Task: estimate the r2SCAN result for orthorhombic TaCrMn (space group Imma).
Answer: elastic constant C44 80.1 GPa, elastic constant C55 89.0 GPa and elastic constant C66 87.7 GPa

Q: What does r2SCAN+U give for tetragonal MnNbO4 (space group I-4m2)?
A: The saturation magnetic polarisation Js is 0.63 T and the spin polarisation P(EF) is 100 %.

Task: estimate the r2SCAN result for Sn-119 Mossbauer data on trigonal Hf10Sn7 (space group P-31m).
Answer: average Mössbauer isomer shift (IS) referenced to CaSnO3 or SnO2 1.65 mm/s

Q: What does r2SCAN give for orthorhombic LaPd4Cu (space group Cmmm)?
A: The abs. cross section per particle volume (small sphere in water, 400–700 nm) is 15 μm²/μm³ and the abs. cross section per particle volume (small sphere in water, 700–1350 nm) is 4.5 μm²/μm³.